| formula | symmetry | theory | result |
|---|---|---|---|
| V2CuRa2F12 | P1 | r2SCAN+U | sizes of spin moments (with spin-orbit coupling, Cu) 0.74 μB; sizes of spin moments (with spin-orbit coupling, V) 1.50 μB |
| SnNpTlCl6 | P-31c | r2SCAN+rVV10 | sizes of spin moments (with spin-orbit coupling, Np) 3.56 μB |
| TcPbF6 | C2/m | r2SCAN meta-GGA | sizes of spin moments (with spin-orbit coupling, Tc) 1.73 μB |
| PuLiCs2At6 | Fm-3m | r2SCAN+rVV10 | sizes of spin moments (with spin-orbit coupling, Pu) 4.84 μB; net spin moment (with spin-orbit coupling) 4.93 μB per formula unit |
| In5Mn2Hf4 | P2/m | r2SCAN meta-GGA | sizes of spin moments (with spin-orbit coupling, Hf) 0.19 μB; sizes of spin moments (with spin-orbit coupling, Mn) 2.81 μB; net spin moment (with spin-orbit coupling) 4.40 μB per formula unit |
| Sn3Mn | P-1 | r2SCAN meta-GGA | sizes of spin moments (with spin-orbit coupling, Mn) 3.76 μB |
| EuI2·2H2O | C2/c | r2SCAN meta-GGA | sizes of spin moments (with spin-orbit coupling, Eu) 6.82 μB; net spin moment (with spin-orbit coupling) 6.98 μB per formula unit |
| InCo4Hf | F-43m | r2SCAN meta-GGA | sizes of spin moments (with spin-orbit coupling, Hf) 0.32 μB; sizes of spin moments (with spin-orbit coupling, Co) 1.82 μB; net spin moment (with spin-orbit coupling) 6.38 μB per formula unit |
| AlIrNiNb | I-4m2 | r2SCAN meta-GGA | sizes of spin moments (with spin-orbit coupling, Nb) 0.18 μB; sizes of spin moments (with spin-orbit coupling, Ni) 0.67 μB; net spin moment (with spin-orbit coupling) 1.02 μB per formula unit |
| Ra2CuGe2O7 | P-421m | r2SCAN+U | sizes of spin moments (with spin-orbit coupling, Cu) 0.72 μB |
| Hf3MoFe8 | R3m | r2SCAN meta-GGA | sizes of spin moments (with spin-orbit coupling, Mo) 0.43 μB; net spin moment (with spin-orbit coupling) 16.85 μB per formula unit |
| Tl2InPaTe4 | P2/m | r2SCAN+rVV10 | sizes of spin moments (with spin-orbit coupling, Pa) 0.69 μB |